formula  system  functional  remark  result
4-layer MoSe₂ with AbA BcB AbA BcB stacking  site order: bottom to top, uppercase = anion  r2SCAN+rVV10  not checked against measurements  valence band maximum at the Γ point with respect to the top-surface vacuum level -5.266 eV; layer 1 character of the valence-band maximum (bottom layer = 1) 10 %; layer 2 character of the valence-band maximum (bottom layer = 1) 44 %; layer 3 character of the valence-band maximum (bottom layer = 1) 37 %; layer 4 character of the valence-band maximum (bottom layer = 1) 9 %; conduction-band minimum (CBM) located 0.56 of the way from Γ to K, measured from the upper-surface vacuum level -4.132 eV
bilayer of GaSe-type In2SSe (Se-In-In-S from the bottom) on InSe in AbbA CbbC stacking  stacking listed bottom to top, anions in uppercase, layers strained to a common in-plane lattice constant  DFT-LDA  not checked against measurements  VBM energy with the top-side vacuum level set to zero -6.005 eV; E_CBM − E_vac (top side) -4.933 eV
an antiparallel bilayer of PtS2 on HfS2 in AbC AcB stacking  sites lettered from the bottom, anions in capitals, strained to a common lattice  HSE06 on r2SCAN+rVV10 geometries  not checked against measurements  valence band edge Ev relative to the upper vacuum level (at fractional position 0.25 along the line from Γ to K) -6.865 eV; layer 1 character of the valence-band maximum (bottom layer = 1) 25 %; layer 2 character of the valence-band maximum (bottom layer = 1) 75 %; conduction band minimum at M relative to the top vacuum level -5.059 eV; layer 1 contribution to the CBM (layers counted from the bottom) 99 %; layer 2 contribution to the CBM (layers counted from the bottom) 1 %
AbA CaC AbA CaC AbA-stacked 5-layer WS₂  site order: bottom to top, uppercase = anion  optB86b-vdW  not checked against measurements  VBM energy with the top-side vacuum level set to zero -5.354 eV; E_CBM − E_vac (top side) -4.239 eV
polar AbA BcB configuration of parallel bilayer MoS₂  in-plane lattice strained -4% along both axes, site letters run upward, cations lowercase and anions uppercase  rev-vdW-DF2 with spin-orbit coupling  not checked against measurements  VB edge position at K relative to E_vac on the upper side -5.923 eV; layer 1 character of the valence-band maximum (bottom layer = 1) 1 %; layer 2 character of the valence-band maximum (bottom layer = 1) 99 %; conduction-band minimum (CBM) located 0.54 of the way from Γ to K, measured from the upper-surface vacuum level -4.576 eV; layer 1 contribution to the CBM (layers counted from the bottom) 57 %; layer 2 contribution to the CBM (layers counted from the bottom) 43 %
heterostructure of monolayer WS₂ on polar monolayer CuGaP₂Se₆  (2×2) on (1×1), polar sheet strained to be commensurate, its out-of-plane polarisation away from the WS₂ stacked on its non-Cu side  HSE06 on r2SCAN+rVV10 geometries  not checked against measurements  valence band maximum relative to the vacuum above (at K in the supercell's folded zone) -6.128 eV; layer 1 character of the valence-band maximum (bottom layer = 1) 0.00 %; layer 2 character of the valence-band maximum (bottom layer = 1) 100 %; energy of the conduction band bottom at the supercell zone center relative to the top-side vacuum -4.503 eV; layer 1 contribution to the CBM (layers counted from the bottom) 98 %; layer 2 contribution to the CBM (layers counted from the bottom) 2 %
3-layer stack of H-MoTe2 in AbA BcB CaC stacking  site order: bottom to top, uppercase = anion  rev-vdW-DF2 with spin-orbit coupling  not checked against measurements  VB edge position at K relative to E_vac on the upper side -4.956 eV; layer 1 character of the valence-band maximum (bottom layer = 1) 0.00 %; layer 2 character of the valence-band maximum (bottom layer = 1) 2 %; layer 3 character of the valence-band maximum (bottom layer = 1) 98 %; conduction-band minimum (CBM) located 0.60 of the way from Γ to K, measured from the upper-surface vacuum level -4.157 eV; layer 1 contribution to the CBM (layers counted from the bottom) 41 %
6-layer WSe₂ slab with the stacking sequence AbA BcB AbA BcB AbA BcB  site order: bottom to top, uppercase = anion  rev-vdW-DF2 with spin-orbit coupling  not checked against measurements  valence band maximum at the Γ point with respect to the top-surface vacuum level -5.047 eV; layer 1 character of the valence-band maximum (bottom layer = 1) 4 %; layer 2 character of the valence-band maximum (bottom layer = 1) 19 %; layer 3 character of the valence-band maximum (bottom layer = 1) 28 %; layer 4 character of the valence-band maximum (bottom layer = 1) 31 %; layer 5 character of the valence-band maximum (bottom layer = 1) 15 %
bilayer α-In₂Se₃ with AbBcA BaCcB stacking (tetrahedral sides facing away from each other)  8 GPa out-of-plane compression, bottom-to-top site notation, anions capitalized  DFT-LDA  not checked against measurements; rough, as the gap is nearly or fully closed; a layer's own planes slip at some shifts, so it may keep its form only by symmetry; the stacking is a saddle in r2SCAN+rVV10 once the layers' own planes may shear  VBM energy with the top-side vacuum level set to zero -4.586 eV; E_CBM − E_vac (top side) -4.585 eV
an SnS-type monolayer of SnS  at +4% strain along the armchair axis with the other axis held, relaxed from a polar start  r2SCAN meta-GGA  not checked against measurements  VBM energy with the top-side vacuum level set to zero -5.133 eV; E_CBM − E_vac (top side) -3.146 eV
5-layer stack of BN in Ab Ba Ac Ca Ac stacking  site order: bottom to top, uppercase = anion  rev-vdW-DF2  not checked against measurements  VBM energy with the top-side vacuum level set to zero -5.897 eV; E_CBM − E_vac (top side) -1.802 eV
3-layer stack of GaS in AbbA CaaC AbbA stacking  site order: bottom to top, uppercase = anion  optB86b-vdW  not checked against measurements  VBM energy with the top-side vacuum level set to zero -5.975 eV; E_CBM − E_vac (top side) -4.079 eV
CdBr₂ (top)/InSe (bottom) bilayer with antiparallel orientation and AbbA BaC stacking  stacking listed bottom to top, anions in uppercase, layers strained to a common in-plane lattice constant  rev-vdW-DF2  not checked against measurements  VBM energy with the top-side vacuum level set to zero -6.100 eV; E_CBM − E_vac (top side) -4.670 eV
monolayer H-MoSTe (S-Mo-Te from bottom to top) on monolayer MoSe₂ with AbA CaC stacking  stacking listed bottom to top, anions in uppercase, layers strained to a common in-plane lattice constant  rev-vdW-DF2 with spin-orbit coupling  not checked against measurements  valence band maximum at the Γ point with respect to the top-surface vacuum level -3.862 eV; layer 1 character of the valence-band maximum (bottom layer = 1) 59 %; layer 2 character of the valence-band maximum (bottom layer = 1) 41 %; conduction-band minimum (CBM) located 0.56 of the way from Γ to K, measured from the upper-surface vacuum level -3.527 eV; layer 1 contribution to the CBM (layers counted from the bottom) 3 %; layer 2 contribution to the CBM (layers counted from the bottom) 97 %
MoSe₂/In₂S₃ heterobilayer with polar α-In₂Se₃-type In₂S₃  2×2/√3×√3 interface, twist θ = 30°, polar sheet strained to commensurability, its P toward MoSe₂, contact on its CN = 4 side  r2SCAN+rVV10  not checked against measurements  valence band maximum relative to the vacuum above (at K in the supercell's folded zone) -5.583 eV; layer 1 character of the valence-band maximum (bottom layer = 1) 0.00 %; layer 2 character of the valence-band maximum (bottom layer = 1) 100 %; conduction band minimum relative to the vacuum above (at K in the supercell's folded zone) -3.999 eV; layer 1 contribution to the CBM (layers counted from the bottom) 0.00 %; layer 2 contribution to the CBM (layers counted from the bottom) 100 %
untwisted (0°) bilayer HfSe₂ in the AbC BcA registry  site order: bottom to top, uppercase = anion  rev-vdW-DF2  not checked against measurements  VBM energy with the top-side vacuum level set to zero -5.628 eV; E_CBM − E_vac (top side) -5.262 eV
bilayer of WSSe (Se-W-S from the bottom) on MoSSe (Se-Mo-S from the bottom) in AbA CbC stacking  stacking listed bottom to top, anions in uppercase, layers strained to a common in-plane lattice constant  rev-vdW-DF2  not checked against measurements  VBM energy with the top-side vacuum level set to zero -5.975 eV; E_CBM − E_vac (top side) -5.182 eV
single-layer GeS with the SnS-type structure  biaxially strained by +4%, initialized in a polar state and then relaxed  DFT (PBEsol)  not checked against measurements  VBM energy with the top-side vacuum level set to zero -5.179 eV; E_CBM − E_vac (top side) -3.522 eV
a 4-layer stack of InSe in AbbA BaaB AccA CaaC stacking  sites lettered from the bottom, anions in capitals  optB86b-vdW  not checked against measurements  VBM energy with the top-side vacuum level set to zero -5.625 eV; E_CBM − E_vac (top side) -4.935 eV
antiparallel bilayer of GaSe-type AlTe on InSe in AbbA BaaB stacking  stacking listed bottom to top, anions in uppercase, layers strained to a common in-plane lattice constant  r2SCAN+rVV10  not checked against measurements  valence band edge Ev relative to the upper vacuum level (at fractional position 0.19 along the line from Γ to K) -5.466 eV; layer 1 character of the valence-band maximum (bottom layer = 1) 23 %; layer 2 character of the valence-band maximum (bottom layer = 1) 77 %; CBM energy at the Γ point referenced to the top-surface vacuum level -4.125 eV; layer 1 contribution to the CBM (layers counted from the bottom) 92 %; layer 2 contribution to the CBM (layers counted from the bottom) 8 %
an SnS-type monolayer of SnSe  at -4% biaxial strain, relaxed from a polar start  r2SCAN+rVV10  not checked against measurements  valence band maximum relative to the vacuum above (at 0.74 of the way from Γ to X) -4.402 eV; CBM energy at the Γ point referenced to the top-surface vacuum level -3.298 eV
heterostructure of monolayer SnSe₂ on polar monolayer CuInP₂Se₆  (√3×√3)R30° on (1×1), polar layer strained to fit, with SnSe₂ on its Cu-bearing face and its dipole pointing toward that face  rev-vdW-DF2 with spin-orbit coupling  not checked against measurements  valence band maximum relative to the vacuum above (at Γ in the supercell's folded zone) -5.935 eV; layer 1 character of the valence-band maximum (bottom layer = 1) 95 %; layer 2 character of the valence-band maximum (bottom layer = 1) 5 %; conduction band minimum relative to the vacuum above (at M in the supercell's folded zone) -5.378 eV; layer 1 contribution to the CBM (layers counted from the bottom) 10 %; layer 2 contribution to the CBM (layers counted from the bottom) 90 %
single-layer NbOBr₂ with the NbOI₂-type structure  energy-minimized from a polar starting model  DFT (PBEsol)  not checked against measurements  VBM energy with the top-side vacuum level set to zero -5.654 eV; E_CBM − E_vac (top side) -4.854 eV
SnS₂ (top)/GaSe (bottom) bilayer with antiparallel orientation and AbbA BaC stacking  stacking listed bottom to top, anions in uppercase, layers strained to a common in-plane lattice constant  rev-vdW-DF2 with spin-orbit coupling  not checked against measurements  valence band edge Ev relative to the upper vacuum level (at fractional position 0.24 along the line from Γ to K) -6.084 eV; layer 1 character of the valence-band maximum (bottom layer = 1) 90 %; layer 2 character of the valence-band maximum (bottom layer = 1) 10 %; conduction band minimum at M relative to the top vacuum level -5.566 eV; layer 1 contribution to the CBM (layers counted from the bottom) 3 %; layer 2 contribution to the CBM (layers counted from the bottom) 97 %